Simulation summary

* Ti3Co2NiSi3 [Cm, no. 8], under biaxial strain of +1.5% in the (001) plane, other dimensions fixed: SevenNet-0 (machine-learned potential) strain-induced change in total energy 6.927 meV/atom, average in-plane normal stress (+ tensile, − compressive) 4.891 GPa